{"compound": "Pt2SnBi", "space_group": "#187", "system": "(11-20) facet, 10.6 Å slab", "method": "AM05", "work function φ [eV]": 4.21}
{"compound": "TiMo2", "space_group": "P-3m1", "system": "(0001) surface, 8.3 Å film", "method": "DFT (LDA)", "work function φ [eV]": 4.18}
{"compound": "Ti4C2GeSn", "space_group": "#187", "system": "(11-20) facet, 4.7 Å slab", "method": "DFT (r2SCAN)", "work function φ [eV]": 3.39}
{"compound": "LaYAgZn", "space_group": "#216", "system": "(110) facet, 12.9 Å slab", "method": "DFT (r2SCAN)", "work function φ [eV]": 3.14}
{"compound": "ScTi3", "space_group": "Cmcm", "system": "(001) surface, 7.0 Å film", "method": "DFT (LDA)", "work function φ [eV]": 3.45}
{"compound": "Ta2NiGe", "space_group": "P21/m", "system": "(001) surface, 13.1 Å film", "method": "HSE12", "work function φ [eV]": 3.94}
{"compound": "WPd5Cu4", "space_group": "#123", "system": "(101) facet, 11.0 Å slab", "method": "hybrid DFT (HSE06)", "work function φ [eV]": 4.60}
{"compound": "Hf3Zn2In", "system": "(101) slab, ~12 Å thick ({301} of the parent tetragonal lattice), outermost Zn replaced by Al", "method": "AM05", "work function φ [eV]": 3.73}